DFT results

| Formula | Space group | Method | Remark | Result |
|---|---|---|---|---|
| Hf2AsP | R3m | MACE-MPA-0 (machine-learned potential) | - | Hill-averaged shear modulus GH 82.63 GPa; polycrystalline Young's modulus (Hill) 204.9 GPa; elastic stiffness coefficient c11 226.1 GPa; elastic stiffness coefficient c12 57.36 GPa; elastic stiffness coefficient c13 98.48 GPa; elastic stiffness coefficient c33 225.5 GPa |
| Au3HfS4 | #215 | PET-OMat-S (machine-learned potential) | - | Hill-averaged shear modulus GH 16.17 GPa; polycrystalline Young's modulus (Hill) 41.30 GPa; elastic stiffness coefficient c11 61.33 GPa; elastic stiffness coefficient c12 15.70 GPa; elastic stiffness coefficient c44 12.80 GPa; Poisson's ratio (Hill) 0.277 |
| TiCu2Fr2Te4 | #21 | PET-MAD-S 1.6+D3(BJ) (machine-learned potential) | - | Hill-averaged shear modulus GH 17.33 GPa; polycrystalline Young's modulus (Hill) 42.86 GPa; Poisson's ratio (Hill) 0.237; longitudinal wave speed cL in a polycrystal 2.820 km/s; polycrystalline transverse sound velocity 1.656 km/s; elastic Debye temperature θD 170.3 K |
| ZnCs2F4 | #139 | PET-MAD-S 1.6 (machine-learned potential) | - | Hill-averaged shear modulus GH 15.82 GPa; polycrystalline Young's modulus (Hill) 41.42 GPa; elastic stiffness coefficient c11 63.46 GPa; elastic stiffness coefficient c12 27.06 GPa; elastic stiffness coefficient c13 22.25 GPa; elastic stiffness coefficient c33 56.63 GPa |
| Al5AsSb4 | #160 | PET-MAD-S 1.6 (machine-learned potential) | - | Hill-averaged shear modulus GH 28.84 GPa; polycrystalline Young's modulus (Hill) 73.34 GPa; elastic stiffness coefficient c11 95.94 GPa; elastic stiffness coefficient c12 34.11 GPa; elastic stiffness coefficient c13 28.35 GPa; elastic stiffness coefficient c33 108.7 GPa |
| L12 PdPt3 | - | PET-OMat-S (machine-learned potential) | - | Hill-averaged shear modulus GH 41.69 GPa; polycrystalline Young's modulus (Hill) 117.8 GPa; elastic stiffness coefficient c11 251.9 GPa; elastic stiffness coefficient c12 211.1 GPa; elastic stiffness coefficient c44 67.03 GPa; Poisson's ratio (Hill) 0.413 |
| CaSrNI | #187 | GGA-PBEsol | - | Hill-averaged shear modulus GH 30.82 GPa; polycrystalline Young's modulus (Hill) 76.96 GPa; elastic stiffness coefficient c11 99.05 GPa; elastic stiffness coefficient c12 35.35 GPa; elastic stiffness coefficient c13 24.76 GPa |
| Cu3Sr | #166 | PET-OMat-S (machine-learned potential) | - | Hill-averaged shear modulus GH 22.70 GPa; polycrystalline Young's modulus (Hill) 59.64 GPa; elastic stiffness coefficient c11 123.4 GPa; elastic stiffness coefficient c12 58.12 GPa; elastic stiffness coefficient c13 16.00 GPa; elastic stiffness coefficient c33 79.99 GPa |
| Cd3Mg3S5Te | P3m1 | GGA-PBEsol | - | Hill-averaged shear modulus GH 16.29 GPa; polycrystalline Young's modulus (Hill) 44.42 GPa; elastic stiffness coefficient c11 78.82 GPa; elastic stiffness coefficient c12 46.90 GPa; elastic stiffness coefficient c13 38.03 GPa |
| Zn2Ni3Si | R-3m | PET-OMat-S (machine-learned potential) | - | Hill-averaged shear modulus GH 67.76 GPa; polycrystalline Young's modulus (Hill) 176.6 GPa; elastic stiffness coefficient c11 230.3 GPa; elastic stiffness coefficient c12 102.2 GPa; elastic stiffness coefficient c13 99.05 GPa; elastic stiffness coefficient c33 291.6 GPa |
| BeCdSn2P4 | I-4 | PET-OMat-S (machine-learned potential) | - | Hill-averaged shear modulus GH 37.47 GPa; polycrystalline Young's modulus (Hill) 94.17 GPa; elastic stiffness coefficient c11 96.88 GPa; elastic stiffness coefficient c12 47.31 GPa; elastic stiffness coefficient c13 47.71 GPa; elastic stiffness coefficient c33 101.3 GPa |
| BeZnPb2SbPAs2 | P1 | PET-MAD-S 1.6 (machine-learned potential) | - | Hill-averaged shear modulus GH 28.48 GPa; polycrystalline Young's modulus (Hill) 73.02 GPa; highest phonon frequency at q = 0 for the cell used in the calculation 521.5 cm⁻¹; mixing energy relative to BeZnPb2P2As2 and BeZnPb2Sb2As2 in the P1 structure 9.568 meV atom⁻¹; Poisson's ratio (Hill) 0.282; longitudinal wave speed cL in a polycrystal 3.828 km/s |
| AlB2-type Zn2Sc | - | MACE-MPA-0 (machine-learned potential) | - | Hill-averaged shear modulus GH 48.51 GPa; polycrystalline Young's modulus (Hill) 119.1 GPa; elastic stiffness coefficient c11 164.9 GPa; elastic stiffness coefficient c12 43.61 GPa; elastic stiffness coefficient c13 38.78 GPa; elastic stiffness coefficient c33 102.0 GPa |
| Cd5NiO6 | C2/m | PET-OMat-S (machine-learned potential) | - | Hill-averaged shear modulus GH 48.39 GPa; polycrystalline Young's modulus (Hill) 129.1 GPa; Poisson's ratio (Hill) 0.335; longitudinal wave speed cL in a polycrystal 5.039 km/s; polycrystalline transverse sound velocity 2.513 km/s; elastic Debye temperature θD 357.5 K |
| Ga2CuS4 | #82 | MACE-MPA-0 (machine-learned potential) | - | Hill-averaged shear modulus GH 19.76 GPa; polycrystalline Young's modulus (Hill) 50.62 GPa; elastic stiffness coefficient c11 49.64 GPa; elastic stiffness coefficient c12 29.81 GPa; elastic stiffness coefficient c13 32.48 GPa; elastic stiffness coefficient c33 59.47 GPa |
| Ge9Si | #82 | GGA-PBEsol | - | Hill-averaged shear modulus GH 49.97 GPa; polycrystalline Young's modulus (Hill) 121.1 GPa; elastic stiffness coefficient c11 128.1 GPa; elastic stiffness coefficient c12 36.73 GPa; elastic stiffness coefficient c13 45.46 GPa; elastic stiffness coefficient c33 119.5 GPa |
| Li6H5F | #12 | GGA-PBEsol | - | Hill-averaged shear modulus GH 44.54 GPa; polycrystalline Young's modulus (Hill) 98.79 GPa; highest phonon frequency at q = 0 for the cell used in the calculation 1039 cm⁻¹; mixing energy relative to LiF and LiH in the Fm-3m structure 12.19 meV atom⁻¹; Poisson's ratio (Hill) 0.109; longitudinal wave speed cL in a polycrystal 9.422 km/s |
| BaScCuSe3 | Cmcm | PET-MAD-S 1.6 (machine-learned potential) | - | Hill-averaged shear modulus GH 30.88 GPa; polycrystalline Young's modulus (Hill) 77.39 GPa; Poisson's ratio (Hill) 0.253; longitudinal wave speed cL in a polycrystal 4.111 km/s; polycrystalline transverse sound velocity 2.364 km/s; elastic Debye temperature θD 270.3 K |
| CdSbP | #24 | PET-OMAD-S (machine-learned potential) | - | Hill-averaged shear modulus GH 24.00 GPa; polycrystalline Young's modulus (Hill) 59.68 GPa; Poisson's ratio (Hill) 0.243; longitudinal wave speed cL in a polycrystal 3.507 km/s; polycrystalline transverse sound velocity 2.043 km/s; elastic Debye temperature θD 229.2 K |
| In4As2PSb | #82 | GGA-PBEsol | - | Hill-averaged shear modulus GH 25.63 GPa; polycrystalline Young's modulus (Hill) 66.41 GPa; elastic stiffness coefficient c11 76.80 GPa; elastic stiffness coefficient c12 42.82 GPa; elastic stiffness coefficient c13 42.89 GPa; elastic stiffness coefficient c33 76.45 GPa |
| CuYOTe | #129 | GGA-PBEsol | - | Hill-averaged shear modulus GH 34.17 GPa; polycrystalline Young's modulus (Hill) 90.24 GPa; elastic stiffness coefficient c11 171.4 GPa; elastic stiffness coefficient c12 49.01 GPa; elastic stiffness coefficient c13 55.79 GPa |
| LiPt2Y | #139 | PET-OMAD-S (machine-learned potential) | - | Hill-averaged shear modulus GH 34.98 GPa; polycrystalline Young's modulus (Hill) 95.19 GPa; elastic stiffness coefficient c11 140.1 GPa; elastic stiffness coefficient c12 89.35 GPa; elastic stiffness coefficient c13 102.5 GPa; elastic stiffness coefficient c33 165.2 GPa |
| Sr2La2S3OCl2 | #6 | r²SCAN | - | Hill-averaged shear modulus GH 6.24 GPa; polycrystalline Young's modulus (Hill) 16.37 GPa; Poisson's ratio (Hill) 0.312; longitudinal wave speed cL in a polycrystal 2.824 km/s; polycrystalline transverse sound velocity 1.477 km/s |
| AgCaSeCl | #166 | MACE-MPA-0+D3(BJ) (machine-learned potential) | - | Hill-averaged shear modulus GH 16.61 GPa; polycrystalline Young's modulus (Hill) 43.45 GPa; elastic stiffness coefficient c11 66.77 GPa; elastic stiffness coefficient c12 34.73 GPa; elastic stiffness coefficient c13 27.06 GPa; elastic stiffness coefficient c33 42.14 GPa |
| PtLaSb | #194 | GGA-PBEsol | - | Hill-averaged shear modulus GH 34.16 GPa; polycrystalline Young's modulus (Hill) 91.79 GPa; elastic stiffness coefficient c11 182.2 GPa; elastic stiffness coefficient c12 127.5 GPa; elastic stiffness coefficient c13 58.20 GPa; elastic stiffness coefficient c33 104.0 GPa |
| Hf3Sr2S8 | #12 | PET-MAD-S 1.6 (machine-learned potential) | - | Hill-averaged shear modulus GH 18.87 GPa; polycrystalline Young's modulus (Hill) 50.86 GPa; Poisson's ratio (Hill) 0.348; longitudinal wave speed cL in a polycrystal 4.083 km/s; polycrystalline transverse sound velocity 1.972 km/s; elastic Debye temperature θD 224.3 K |
| AlPdNb | #107 | SevenNet-l3i5 (machine-learned potential) | - | Hill-averaged shear modulus GH 36.62 GPa; polycrystalline Young's modulus (Hill) 102.5 GPa; elastic stiffness coefficient c11 184.8 GPa; elastic stiffness coefficient c12 157.7 GPa; elastic stiffness coefficient c13 155.8 GPa; elastic stiffness coefficient c33 222.3 GPa |
| PtCa4 | #10 | PET-OMat-S (machine-learned potential) | - | Hill-averaged shear modulus GH 8.86 GPa; polycrystalline Young's modulus (Hill) 23.14 GPa; Poisson's ratio (Hill) 0.306; longitudinal wave speed cL in a polycrystal 3.139 km/s; polycrystalline transverse sound velocity 1.661 km/s; elastic Debye temperature θD 166.3 K |
| InLaLi2Te4 | #10 | GGA-PBEsol | - | Hill-averaged shear modulus GH 17.71 GPa; polycrystalline Young's modulus (Hill) 45.08 GPa; Poisson's ratio (Hill) 0.273; longitudinal wave speed cL in a polycrystal 3.150 km/s; polycrystalline transverse sound velocity 1.760 km/s; elastic Debye temperature θD 191.6 K |
| InVO3 | #148 | GGA-PBEsol | doubtful: the k-mesh, or the interpolation on it, may be too coarse | Hill-averaged shear modulus GH 51.99 GPa; polycrystalline Young's modulus (Hill) 142.9 GPa; elastic stiffness coefficient c11 265.4 GPa; elastic stiffness coefficient c12 188.1 GPa; elastic stiffness coefficient c13 146.0 GPa; elastic stiffness coefficient c33 235.6 GPa |
| AlInY4 | #187 | PET-OMat-S (machine-learned potential) | - | Hill-averaged shear modulus GH 26.81 GPa; polycrystalline Young's modulus (Hill) 68.83 GPa; elastic stiffness coefficient c11 89.44 GPa; elastic stiffness coefficient c12 52.64 GPa; elastic stiffness coefficient c13 23.66 GPa; elastic stiffness coefficient c33 99.47 GPa |
| ZnGaAlS2O2 | C2 | SevenNet-0 (machine-learned potential) | - | Hill-averaged shear modulus GH 28.17 GPa; polycrystalline Young's modulus (Hill) 72.05 GPa; highest phonon frequency at q = 0 for the cell used in the calculation 652.4 cm⁻¹; mixing energy relative to ZnGaAlS4 and ZnGaAlO4 in the I-4 structure 96.10 meV atom⁻¹; Poisson's ratio (Hill) 0.279; longitudinal wave speed cL in a polycrystal 5.067 km/s |